Within rev-vdW-DF2, the reaction NbBr5* → NbBr4* + Br* on Si-terminated NbSi2(10-12) precovered with 5.2 I per nm² (1.53 nm² cell) (remark: this method missed its lab check on clean surfaces' barriers; the saddle has no imaginary mode on a rigid slab; the surface itself rearranges; the layer rearranges into a higher form than its reference, and a lower one may exist; it binds differently on the clean surface) is found to have a ΔΔE_TS (covered − clean, each vs. gas phase) of 3.00 eV.